DFT results

Crystal & Symmetry & Functional & V/N [A^3/atom] \\
\hline
Cs2Ag2SnS4 & Pccm & DFT-r2SCAN & 28.5 \\
NiRh2Sb3Te3 & P212121 & DFT-r2SCAN & 22.1 \\